- SrZn2F6 (strontium zinc fluoride) (P-31m): GGA-PBEsol lowest ω_opt(Γ) (< 0 if imaginary) 93.72 cm^-1, average high-frequency dielectric constant 2.320, directionally averaged long-wavelength refractive index 1.523, double refraction (n_e − n_o) -0.029
- Mg4SSe2Te (P-4m2), +1.6% uniaxial deformation along [110], cell otherwise fixed: GGA-PBEsol lowest ω_opt(Γ) (< 0 if imaginary) 49.19 cm^-1, average high-frequency dielectric constant 4.923, directionally averaged long-wavelength refractive index 2.219
- Pb5S3Se2 (R-3m), -3% uniaxial strain along [0001]: r²SCAN lowest ω_opt(Γ) (< 0 if imaginary) 17.74 cm^-1
- MoP2 (C2/m): MACE-MPA-0 (machine-learned potential) lowest ω_opt(Γ) (< 0 if imaginary) 143.3 cm^-1
- SnZrSi2O7 (C2), in the SnZrGe2O7 lattice: HSE lowest ω_opt(Γ) (< 0 if imaginary) -41.23 cm^-1
- Al8P5Sb3 (Pm), in the Ga8P5Sb3 lattice: PET-OMAD-S (machine-learned potential) lowest ω_opt(Γ) (< 0 if imaginary) 44.04 cm^-1
- Sr3PBr3 (Pm-3m): HSE lowest ω_opt(Γ) (< 0 if imaginary) 33.10 cm^-1
- Ga2BAlN3Sb (Pm), in the Ga2BAlN3As lattice: GGA-PBEsol lowest ω_opt(Γ) (< 0 if imaginary) -101.1 cm^-1
- Hf3GeO8 (C2/m): GGA-PBEsol lowest ω_opt(Γ) (< 0 if imaginary) 65.00 cm^-1, mean phonon thermal conductivity κ_ph at a temperature of 300 K 8.675 W/m·K, directionally averaged lattice thermal conductivity at 300 K without isotope scattering 8.712 W/m·K
- intermetallic Pt4AgTiCu4 (Pmmm), ε_biax = -3% in the (100) plane: r²SCAN lowest ω_opt(Γ) (< 0 if imaginary) 46.33 cm^-1
- Nb4InGaC2 (niobium indium gallium carbide) (P-6m2): GGA-PBEsol lowest ω_opt(Γ) (< 0 if imaginary) 74.46 cm^-1, ab-plane electron-phonon resistivity at 300 K 18.50 μΩ-cm, e-ph resistivity at 300 K (I ∥ c) 53.30 μΩ-cm, electron-phonon interaction constant lambda 0.364, average distance an electron travels between collisions at 300 K 6.253 nm
- TaNb3PN3 (Cm): GGA-PBEsol lowest ω_opt(Γ) (< 0 if imaginary) 163.7 cm^-1
- Mg2CdZnSe2S2 (C2): GGA-PBEsol lowest ω_opt(Γ) (< 0 if imaginary) 65.08 cm^-1, average high-frequency dielectric constant 5.535, directionally averaged long-wavelength refractive index 2.353
- intermetallic Mo2Ru3Ni (P-6m2): HSE lowest ω_opt(Γ) (< 0 if imaginary) 55.92 cm^-1
- zinc-blende indium monophosphide (F-43m), ε_biax = -1% in the (110) plane: LDA+SOC lowest ω_opt(Γ) (< 0 if imaginary) 307.9 cm^-1
- Al3B2P3As2 (R3m), ε_biax = -0.75% in the (0001) plane: GGA-PBEsol lowest ω_opt(Γ) (< 0 if imaginary) 59.80 cm^-1
- WRh2Ni (I4/mmm): HSE lowest ω_opt(Γ) (< 0 if imaginary) 141.6 cm^-1
- intermetallic La2Ru4ZnSn3 (P-4m2): GGA-PBEsol lowest ω_opt(Γ) (< 0 if imaginary) -50.99 cm^-1
- intermetallic BaSrPdGa (R3m), 2 GPa: HSE lowest ω_opt(Γ) (< 0 if imaginary) 54.73 cm^-1
- intermetallic Cr3Al (Fm-3m): SevenNet-l3i5 (machine-learned potential) lowest ω_opt(Γ) (< 0 if imaginary) 38.81 cm^-1
- In2BiSe (indium bismuth selenide) (R-3m): PET-OMat-S (machine-learned potential) lowest ω_opt(Γ) (< 0 if imaginary) 59.06 cm^-1
- KBr2 (C2/m): GGA-PBEsol lowest ω_opt(Γ) (< 0 if imaginary) 28.49 cm^-1
- magnesium metaborate (Cccm): B3LYP lowest ω_opt(Γ) (< 0 if imaginary) -52.73 cm^-1
- GaAl3P3Sb (Cm), 2 GPa: HSE lowest ω_opt(Γ) (< 0 if imaginary) 62.82 cm^-1
- H2SeCl (P1), 4 GPa: rVV10 lowest ω_opt(Γ) (< 0 if imaginary) 38.21 cm^-1
- antifluorite dilithium oxide, +4.5% uniaxial deformation along [001], cell otherwise fixed: BEEF-vdW lowest ω_opt(Γ) (< 0 if imaginary) 372.7 cm^-1
- intermetallic Mg3Sc2 (R-3m): r²SCAN lowest ω_opt(Γ) (< 0 if imaginary) 62.61 cm^-1
- intermetallic Mn4Pd3Cu (P4/mmm): r²SCAN (remark: not the ground state) lowest ω_opt(Γ) (< 0 if imaginary) 75.90 cm^-1
- Sn2PbSi (tin lead silicide) (P-6m2): GGA-PBEsol lowest ω_opt(Γ) (< 0 if imaginary) 18.04 cm^-1
- intermetallic BaCu2Al (P6_3/mmc): HSE lowest ω_opt(Γ) (< 0 if imaginary) 29.79 cm^-1
- TaRh2B4 (tantalum rhodium boride) (Immm), +1.5% [001] uniaxial strain: GGA-PBEsol lowest ω_opt(Γ) (< 0 if imaginary) 117.9 cm^-1
- La2CuGeAl6 (P4mm): PET-OMat-S (machine-learned potential) lowest ω_opt(Γ) (< 0 if imaginary) 64.73 cm^-1